[r2SCAN meta-GGA] hafnium cobalt antimonide (Hf6CoSb2) (space group No. 189): formation enthalpy = -0.51 eV/atom
[r2SCAN meta-GGA] K2ThO3 (space group C2/c): formation enthalpy = -2.81 eV/atom
[DFT (PBE)] A15 Nb3Bi: formation enthalpy = 0.02 eV/atom
[r2SCAN meta-GGA] LiBeH3 (space group P-1): formation enthalpy = -0.25 eV/atom
[r2SCAN+rVV10] lithium manganese vanadium fluoride (LiMnVF6) (space group No. 102): formation enthalpy = -3.16 eV/atom
[r2SCANh] Lu3Hf4Nb3O20 (space group C2/c): formation enthalpy = -3.58 eV/atom
[r2SCAN+U] As1 Li1 Mn2 O6 (space group No. 1): formation enthalpy = -1.89 eV/atom
[r2SCAN meta-GGA] K2PtTe2 (space group Immm): formation enthalpy = -0.96 eV/atom